- Ga2AlN3 [#44]: r²SCAN's bands fitted to HSE06's (with spin-orbit coupling) band gap of the bands used, in HSE06 with spin-orbit coupling 3.77 eV
- HgCd4Se5 [#160]: r²SCAN's bands fitted to HSE06's (with spin-orbit coupling) band gap of the bands used, in HSE06 with spin-orbit coupling 0.86 eV
- Ba4Cu2O7 [#12], temperature: 900, bands: hse06, carriers: electrons, doping: 19: r²SCAN's bands fitted to HSE06's (with spin-orbit coupling) band gap of the bands used, in HSE06 with spin-orbit coupling 1.93 eV
- TlLaF4 [Pnma], temperature: 900, bands: hse06, carriers: electrons, doping: 19: r²SCAN's bands fitted to HSE06's (with spin-orbit coupling) band gap of the bands used, in HSE06 with spin-orbit coupling 4.73 eV
- Tl2TiO3 [#62]: r²SCAN's bands fitted to HSE06's (with spin-orbit coupling) band gap of the bands used, in HSE06 with spin-orbit coupling 2.70 eV
- HgZn2Te3 [#9]: r²SCAN's bands fitted to HSE06's (with spin-orbit coupling) band gap of the bands used, in HSE06 with spin-orbit coupling 1.06 eV
- CuMg2InS4 [#121]: r²SCAN's bands fitted to HSE06's (with spin-orbit coupling) band gap of the bands used, in HSE06 with spin-orbit coupling 2.60 eV
- Cu2CdGeTeS3 [#8]: r²SCAN's bands fitted to HSE06's (with spin-orbit coupling) band gap of the bands used, in HSE06 with spin-orbit coupling 1.21 eV
- chalcopyrite NaPN2 [#122]: r²SCAN's bands fitted to HSE06's (with spin-orbit coupling) band gap of the bands used, in HSE06 with spin-orbit coupling 6.16 eV
- SrCaP2 [#189]: r²SCAN's bands fitted to HSE06's (with spin-orbit coupling) band gap of the bands used, in HSE06 with spin-orbit coupling 1.11 eV
- KSn [#142]: r²SCAN's bands fitted to HSE06's (with spin-orbit coupling) band gap of the bands used, in HSE06 with spin-orbit coupling 1.20 eV
- delafossite CuGaO2: r²SCAN's bands fitted to HSE06's (with spin-orbit coupling) band gap of the bands used, in HSE06 with spin-orbit coupling 2.48 eV